Crystal	Space group	Method	Remark	ΔE_f [eV atom⁻¹]
V3WSi8	Immm	DFT-PBEsol	doubtful: it includes the strain energy of another functional's geometry	-0.51
ScPb2AsO6	Fm-3m	DFT-PBEsol	-	-1.92
scandium aluminate (ScAlO3)	Cm	SevenNet-l3i5 (machine-learned potential)	-	-3.14
AlB2N2P	Cm	PET-MAD-S 1.6+D3(BJ) (machine-learned potential)	-	-0.64
WMo6C7	Cm	revPBE	doubtful: it includes the strain energy of another functional's geometry	-0.19
Ga2PSb	F-43m	DFT (LDA)	doubtful: it includes the strain energy of another functional's geometry	-0.19
InGaSeTe	Fmmm	DFT-r2SCAN	doubtful: it includes the strain energy of another functional's geometry	-0.46
LiFeVF6	P4_2nm	PBE+U	-	-3.03
Ta3Nb3Ga2	Pmm2	DFT-PBE	doubtful: it includes the strain energy of another functional's geometry	-0.11
Hf2ZrNb2N5	R3m	DFT-r2SCAN	doubtful: it includes the strain energy of another functional's geometry	-1.62
BaNCTeCl	P2_1/m	SevenNet-l3i5 (machine-learned potential)	-	-0.96
TaMoC2	P-3m1	SevenNet-l3i5 (machine-learned potential)	-	-0.02
Al2NiAg	R3m	DFT-PBEsol	-	-0.08
ZrWN2	P4/mmm	DFT-PBEsol	-	-0.95
Ti3NbO8	P2/m	DFT (LDA)	doubtful: it includes the strain energy of another functional's geometry	-3.27
CuSn2ZnO4	P4/nmm	MACE-MPA-0 (machine-learned potential)	doubtful: it includes the strain energy of another functional's geometry	-1.15